BaMg(CO3)2 [R-3c], F on O's site
functional: DFT-HSE06
remark: further charges may be stable
(+1/-1) CTL above the VBM: 3.48 eV
(+1/-1) CTL below the CBM: 2.79 eV

NOSe2Tb3 [C2/m, #12], As substituting for Se (As_{Se}), site 4i at 0.37 0 0.53
functional: DFT-HSE06
remark: 4f levels left out
(+2/+1) CTL above the VBM: 0.04 eV
(+2/+1) CTL below the CBM: 2.90 eV
(+1/0) CTL above the VBM: 1.13 eV
donor ionization energy (+1/0): 1.80 eV
acceptor ionization energy (0/-1): 1.21 eV
(0/-1) CTL below the CBM: 1.73 eV

Ag3BiO3 [I4_1, #80], O self-interstitial (O_{i})
functional: r²SCAN with HSE06 band edges
remark: further charges may be stable
acceptor ionization energy (0/-1): 0.92 eV
(0/-1) CTL below the CBM: 1.70 eV
(-1/-2) CTL above the VBM: 1.23 eV
(-1/-2) CTL below the CBM: 1.38 eV

ZnInAlO4 [Cmcm], N on O's site, site 8g at 0.24 0.51 0.25
functional: DFT-HSE06
acceptor ionization energy (0/-1): 1.31 eV
(0/-1) CTL below the CBM: 2.02 eV

C [Fd-3m], Be on C's site next to O on C's site
functional: DFT-HSE06
(+1/0) CTL above the VBM: 0.40 eV
donor ionization energy (+1/0): 4.90 eV
acceptor ionization energy (0/-1): 2.26 eV
(0/-1) CTL below the CBM: 3.05 eV
(-1/-2) CTL above the VBM: 4.55 eV
(-1/-2) CTL below the CBM: 0.75 eV

β-N4Si3, B–Si complex (B_{Si}–Si_{N})
functional: PBE0
remark: B_Si–Si_N(0) can rearrange into a lower defect; B_Si–Si_N can rearrange into a lower defect
(+1/0) CTL above the VBM: 2.06 eV

RbTmO2 [R-3m], interstitial O
functional: r²SCAN with HSE06 band edges
remark: 4f levels left out
(+1/0) CTL above the VBM: 0.95 eV
donor ionization energy (+1/0): 4.21 eV
acceptor ionization energy (0/-1): 3.23 eV
(0/-1) CTL below the CBM: 1.92 eV
(-1/-2) CTL above the VBM: 3.25 eV
(-1/-2) CTL below the CBM: 1.91 eV

hexagonal GaN, vacancy on the N sublattice (V_{N})
functional: DFT-r2SCAN
(+3/+1) CTL above the VBM: -0.14 eV
(+1/0) CTL above the VBM: 2.42 eV